| Formula | Space group | Case | Functional | Remark | Result | experiment |
|---|---|---|---|---|---|---|
| Sc2CuSe | P21/m | - | PBEsol | doubtful: it relaxed to a cell whose proportions differ from the given one's by over 8% | density of states within about 0.4 eV of the Fermi level 0.696 states/eV per atom | - |
| Al4HfZr2C6 | R-3m | - | PBEsol | - | bulk modulus 201 GPa | - |
| CaCuBi | P31m | neutral bismuth on the calcium site, 27-atom supercell | HSE06 | - | calculated gap between filled and empty levels 0.000 eV | - |
| Cd₆Hg₄Zn₂SbSe₁₁ | Cm | - | r2SCAN | - | lattice constant a 14.86 Å; lattice constant b 8.550 Å; lattice constant c 13.00 Å | - |
| Pd₂₅Ge₉ | P3̄ | gold-for-palladium substitution (next to 3 Ge and 9 Pd), substitution level 1/25 | r2SCAN | - | substitution energy 0.63 eV | - |
| TiFeCuAl | F4̄3m | - | rMS-RPBEl | - | density of states within about 0.2 eV of the Fermi level 0.737 states/eV per atom; mean Fermi velocity 3.383 10⁵ m/s | - |
| Hf₄InC₂As | P6̄m2 | (112̄0)-oriented surface, 8.3 Å slab | r²SCAN+SOC | - | work function 3.63 eV | - |
| GaAl₇Sb₈ | P3m1 | tin-for-aluminum substitution (site 3 of 7), substitution level 1/21 | r2SCAN | - | calculated gap between filled and empty levels 0.000 eV | - |
| Ba2Au2Al6Si3 | I4mm | neutral Si vacancy (site 2 of 3), 26-atom cell | PBEsol | - | density of states within about 0.4 eV of the Fermi level 0.283 states/eV per atom | - |
| Ba3Zr2TaO9 | P-3m1 | neutral Zr-on-Ba antisite (site 2 of 2), 30-atom cell | LDA | - | density of states within about 0.4 eV of the Fermi level 0.268 states/eV per atom | - |
| vysotskite (PdS) | P42/m | Sc substituting for Pd (site 3 of 3), 1 in 16 | r2SCAN | - | lattice constant a 6.499 Å; lattice constant c 6.680 Å; mean distance from the doped site to its 4 nearest neighbours 2.544 Å; change in volume per atom 1.433 % | - |
| HfMn₂ | P6₃/mmc | - | PBEsol+DMFT | - | calculated band gap 0.00 eV | - |
| BaLaBi | I4/mmm | - | HSE06 | - | density of states within about 0.4 eV of the Fermi level 0.919 states/eV per atom | - |
| NaH₂S₂O₄ | C2 | selenium-for-oxygen substitution (site 3 of 4), 12.5% Se doping | HISS | - | calculated widest gap near the Fermi level 4.851 eV; calculated gap between filled and empty levels 4.851 eV | - |
| Zr₂WSi₂ | P4/mbm | - | PBEsol | doubtful | elastic constant C11 349.7 GPa; elastic constant C12 119.0 GPa | - |
| SnO | Pca2₁ | free-standing 2D crystal, number of layers: 1 | r²SCAN+SOC | - | calculated smallest direct gap 3.253 eV | bulk SnO (P4/nmm): smallest direct gap = 2.27 eV |
| C15 NbCo₂ | - | arsenic-for-cobalt substitution, substitution level 1/16 | r²SCAN+rVV10 | - | density of states within about 0.4 eV of the Fermi level 1.308 states/eV per atom | - |
| Y₁₀In₃Te₃ | P6̄2m | - | PBEsol | - | density of states within about 0.4 eV of the Fermi level 0.811 states/eV per atom | - |
| Cr₂Ti₄TaNbN₈ | C2/m | - | SevenNet-0 (machine-learned potential) | - | volume 9.8 Å³/atom | - |
| Ti₂TaNb₈ | C2/m | - | PET-OMat-S (machine-learned potential) | without LO-TO splitting | highest zone-center phonon 192 cm-1 | - |
| Bi₁₀Te₃ | R3̄m | - | r2SCAN | - | density of states within about 0.4 eV of the Fermi level 0.148 states/eV per atom | - |
| D03 Fe₃Ga | - | arsenic-for-iron substitution (next to 4 Fe and 4 Ga), substitution level 1/24 | PBEsol+DMFT | - | largest lasting moment of a d shell in the paramagnet 2.352 μB; largest instantaneous moment of a d shell 2.627 μB | - |
| Mg₃WN₃ | Cmcm | (001)-oriented surface, 4.4 Å slab | r²SCAN+D3(BJ)-ATM+SOC | - | surface energy 1.24 J/m2 | - |
| KGa₃ | F222 | neutral gallium-site vacancy (4-fold site), K-rich limit, 24-atom supercell | PET-OMat-S+D3(BJ) (machine-learned potential) | - | formation energy 0.71 eV | - |